Calculated properties

Task: estimate the DFT (r2SCAN) result for an O atom (bonded to 4 In; 3.32 Å from the defect) at an O vacancy (charge 0; the missing O was bonded to 3 In; nearest metals In at 1.6 Å, In at 2.0 Å, In at 2.1 Å, Zn at 3.6 Å and Zn at 3.6 Å) in amorphous In-Zn oxide (In:Zn = 2:1) (remark: such values missed their lab check; a learned potential made the glass).
Answer: C_Q (e²qQ/h) of ¹⁷O 2.15 MHz and electric field gradient asymmetry parameter 0.73

Task: estimate the HSE06 on r2SCAN geometries result for an O atom (bonded to 3 In; 3.43 Å from the defect) at an O vacancy holding two H (charge 0; as two H on metals; the missing O was bonded to 3 In and 1 Ga; nearest metals In at 2.1 Å, Ga at 2.2 Å, In at 2.3 Å, In at 2.4 Å and In at 3.3 Å) in indium gallium oxide (amorphous, 3 In per 1 Ga) (remark: such values missed their lab check; a learned potential made the glass).
Answer: C_Q (e²qQ/h) of ¹⁷O 4.29 MHz

Task: estimate the HSE06 on r2SCAN geometries result for an O atom (bonded to 2 Ga and 2 Zn; 2.59 Å from the defect) at an O vacancy holding one H (charge -1; as H on metal; the missing O was bonded to 2 Ga and 1 Zn; nearest metals Ga at 1.5 Å, Ga at 1.5 Å, Zn at 2.1 Å, Zn at 3.5 Å and Zn at 3.6 Å) in amorphous In-Ga-Zn oxide (In:Ga:Zn = 1:4:1) (remark: such values missed their lab check; a learned potential made the glass; metals trap two of the electrons, and in HSE06 such forms are almost never as stable as charge +1; the sign means little, as η is near 1).
Answer: C_Q (e²qQ/h) of ¹⁷O 3.14 MHz

Q: What does LAK on r2SCAN geometries give for an O atom (bonded to 3 In at 2.09 to 2.16 Å) (the higher in coupling of 2 such) in amorphous form of In₂O₃ (sample 7, generated by quenching, no defect introduced) (remark: such values missed their lab check; a learned potential made the glass)?
A: The C_Q (e²qQ/h) of ¹⁷O is 6.12 MHz.

Task: estimate the LAK on r2SCAN geometries result for an O atom (bonded to 2 In and 1 Ga; 3.63 Å from the defect) at interstitial H (charge -1; as a hydroxyl; nearest metals In at 2.5 Å, In at 2.5 Å, In at 2.6 Å, In at 2.8 Å and Ga at 3.0 Å) in indium gallium oxide (amorphous, 1 In per 1 Ga) (remark: such values missed their lab check; a learned potential made the glass; metals trap two of the electrons, and in HSE06 such forms are almost never as stable as charge +1; includes a lasting rearrangement of the glass; the sign means little, as η is near 1).
Answer: C_Q (e²qQ/h) of ¹⁷O -4.29 MHz

Task: estimate the r2SCAN with semicore states result for an O atom (bonded to 2 Ga and 1 Zn at 1.83 to 2.03 Å) (the higher in coupling of 2 such) in gallium zinc oxide (amorphous, 1 Ga per 1 Zn) (sample 6, generated by quenching, no defect introduced) (remark: such values missed their lab check; a learned potential made the glass).
Answer: C_Q (e²qQ/h) of ¹⁷O 5.18 MHz

Q: What does HSE06 on r2SCAN geometries give for an O atom (bonded to 2 In, 1 Ga and 1 Zn; 3.79 Å from the defect) at interstitial H (charge +1; as a hydroxyl; nearest metals In at 2.5 Å, Ga at 2.6 Å, In at 2.7 Å, In at 2.7 Å and In at 2.7 Å) in amorphous oxide with a metal composition of In:Ga:Zn = 3:1:1 (remark: such values missed their lab check; a learned potential made the glass)?
A: The C_Q (e²qQ/h) of ¹⁷O is -4.35 MHz.

Q: What does LAK on r2SCAN geometries give for an O atom (bonded to 1 In and 3 Zn; 2.78 Å from the defect) at an O vacancy holding two H (charge 0; as two H on metals; the missing O was bonded to 2 In and 2 Zn; nearest metals Zn at 1.8 Å, In at 2.2 Å, In at 2.4 Å, Zn at 2.6 Å and Ga at 3.3 Å) in amorphous oxide with a metal composition of In:Ga:Zn = 1:1:2 (remark: such values missed their lab check; a learned potential made the glass)?
A: The C_Q (e²qQ/h) of ¹⁷O is 2.85 MHz.